* Mg2YSbO6 in R3, +2.4% shear strain between [0001] and [1-100]: TASK electron effective mass 0.62 electron masses
* C$_{11}$H$_{17}$NSe$_{3}$ in P1: HISS electron effective mass 3.32 electron masses
* Bi1 Li7 O6 in R3: DFT-r2SCAN electron effective mass 0.81 electron masses
* Ge6SnSi3C6 in Pm, -1% biaxial strain in the (001) plane: DFT-PBEsol (remark: doubtful: the gap is so narrow that the bands may be inverted) electron effective mass 0.21 electron masses
* hexagonal La$_{2}$O$_{3}$ in P$\bar{3}$m1, sheared by +1.2% between the [0001] and [1$\bar{1}$00] axes: DFT-PBEsol (remark: doubtful) electron effective mass 1.28 electron masses
* ordered Hg$_{0.2}$Zn$_{0.8}$Te in R3m: DFT-PBEsol electron effective mass 0.05 electron masses
* ordered SnSe$_{0.5}$Te$_{0.5}$ in Cm, +0.5% strain applied along the [100] axis: MS0 (remark: doubtful: the gap is so narrow that the bands may be inverted) electron effective mass 0.17 electron masses
* Ba6 S1 Se3 Te2 in C2/m: WC (remark: doubtful) electron effective mass 0.36 electron masses
* C4H11NO2S in Pmn21: rVV10 electron effective mass 0.98 electron masses
* F2 H4 K3 Rb3 in C2: HISS electron effective mass 0.63 electron masses
* Br1 C1 N1 in Imm2: HSE06+D3 electron effective mass 0.74 electron masses
* C1 O1 Se1 in R3m, with the lattice vectors of COS: TASK (remark: doubtful) electron effective mass 2.06 electron masses
* B2 Ba1 Ga2 Se7 in R32: DFT-r2SCAN electron effective mass 0.61 electron masses
* C$_{20}$H$_{16}$Br$_{2}$ in P$\bar{1}$, at p = 1.5 GPa: r2SCAN+D3(BJ)+SOC electron effective mass 1.33 electron masses
* S3 Ti1 in P2$_{1}$/m, sheared by +3% between the [010] and [001] axes: SCAN+rVV10 electron effective mass 0.87 electron masses
* 15R-ZnS, (0001) in-plane biaxial strain of +4.5%: DFT-PBEsol electron effective mass 0.16 electron masses; vs measured: unstrained ZnS (phase not stated): electron mass = 0.28 m_e (300 K)